Calculated properties

reactant complex of the gas-phase abstraction Rh(EtCp)(CO)2 + NH2 → Rh(cyclo[C(CHCH3)CHCHCHCH])(CO)2 + NH3, S = 1/2
functional: ωB97X-D3(BJ)
length of the C–H bond that is cleaved in the reaction: 1.10 Å
Mayer bond order of the C–H bond broken in the reaction: 0.93
N–H distance (bond formed in the reaction): 2.85 Å
Mayer bond index of the N-H bond that the reaction creates: 0.00